DFT results

Compound  Space group  System  Functional  Remark  Result
kotulskite (PdTe)  -  (10-10) surface plane, 10.8 Å thick film  HSE06  -  density of states N(E) averaged over approximately EF ± 0.2 eV 0.363 states/eV per atom
(110) In3Ga2Te5 surface  No. 139  6.1 Å thick film  PBEsol  doubtful: the k-mesh, or the interpolation on it, may be too coarse  density of states N(E) averaged over approximately EF ± 0.2 eV 0.357 states/eV per atom
Hf2Co3Si4  P21/c  (001) surface, 4.8 Å film  PBEsol  -  density of states N(E) averaged over approximately EF ± 0.2 eV 0.774 states/eV per atom
V3Rh2  No. 139  -  r2SCAN  -  density of states N(E) averaged over approximately EF ± 0.2 eV 1.105 states/eV per atom
HfNbMnCo  No. 216  -  optB88-vdW  -  density of states N(E) averaged over approximately EF ± 0.2 eV 0.690 states/eV per atom; average Fermi velocity 2.971 10⁵ m/s; spin polarisation of the electronic states near the Fermi level 42.92 %; highest spin moment of any atom 0.837 Bohr magnetons
PtNi5  No. 164  -  PBEsol  -  density of states N(E) averaged over approximately EF ± 0.2 eV 1.628 states/eV per atom; spin polarisation of the electronic states near the Fermi level -77.95 %; highest spin moment of any atom 0.706 Bohr magnetons
(110) TiMoSn surface  No. 139  8.9 Å thick film  PBEsol  -  density of states N(E) averaged over approximately EF ± 0.2 eV 0.951 states/eV per atom
(11-20) MoRu4Co surface  No. 187  8.1 Å thick film  r2SCAN  -  density of states N(E) averaged over approximately EF ± 0.2 eV 1.025 states/eV per atom; spin polarisation of the electronic states near the Fermi level 1.44 %; highest spin moment of any atom 2.111 Bohr magnetons
LaSc2Al3  -  (110) film, film thickness ~12 Å, plane indexed on the ordered lattice, Zn replacing the outermost Al atoms  r2SCAN  -  density of states N(E) averaged over approximately EF ± 0.2 eV 0.699 states/eV per atom
Ba2Cu3O5  Cmmm  (100) surface, 4.0 Å film  PBEsol  -  density of states N(E) averaged over approximately EF ± 0.2 eV 0.580 states/eV per atom
(110) Hf2ZrTaSi2 surface  No. 42  4.5 Å thick film  r2SCAN  -  density of states N(E) averaged over approximately EF ± 0.2 eV 0.894 states/eV per atom
SrNi4P2  No. 65  -  PBEsol  -  density of states N(E) averaged over approximately EF ± 0.2 eV 0.826 states/eV per atom; G_VRH 38.89 GPa; isotropic Young's modulus in the Voigt–Reuss–Hill (VRH) scheme 101.8 GPa; isotropic Poisson ratio (VRH) 0.309; vL (polycrystal) 4.729 km/s; aggregate shear-wave velocity VS 2.486 km/s